Q: What does HSE06-D3(BJ)//r2SCAN+rVV10 with a ωB97M-V cluster correction give for the reaction Si-O-H* + SiH3(NiPr2) → Si-O-SiH3* + HNiPr2 (next cycle's ligand exchange; following O-H* + SiCl4 → O-SiCl3* + HCl and then O-SiCl3* + H2O → O-SiCl2(OH)* + HCl and then O-SiCl2(OH)* + H2O → O-SiCl(OH)2* + HCl and then O-SiCl(OH)2* + H2O → O-Si(OH)3* + HCl; the grafted Si is bonded to one O of the surface) on α-cristobalite SiO$_{2}$(101) with a single-silanol surface concentration of 4.9 × 10¹⁴ cm⁻² (computational cell spanning 1.63 nm^2) (remark: not checked against measurements; the by-product is still bonded)?
A: The ΔE (separated reactants → adsorbed products, before desorption) is -0.68 eV and the E$_{des}$ of the gas-phase product is 0.03 eV.